## calcium monoaluminate (No. 11), vanadium dopant on a calcium site, 1/4 substitution
r2SCAN results
substitutional energy: 3.68 eV

## (010)-oriented TeSe surface (No. 19), slab thickness = 16.4 Å
PBEsol results
theoretical VBM–CBM gap: 0.00 eV
observed: bulk Se0.5Te0.5 (alloy, P3121): optical gap 0.75 eV (approximate, nominal composition, optical absorption)